Computed values

1. a-InGaZnO4 at a low density of 5.24 g/cm³, Zn atom (bonded to 4 O; 3.36 Å from the defect) at interstitial H (charge -1; as H on metal; nearest metals In at 1.9 Å, In at 2.1 Å, Ga at 3.1 Å, Ga at 3.1 Å and Zn at 3.4 Å): r2SCAN meta-GGA (remark: not checked against measurements; a learned potential made the glass; usually not the lowest form at this charge; without the cell's charged background, about 0.2 eV higher per unit of positive charge; with the core hole its sign may differ) Zn 1s binding energy shift without final-state effects, relative to the Zn average in the defect-free film -0.09 eV, Zn 1s binding energy shift without final-state effects, relative to the same atom in the absence of the defect 0.01 eV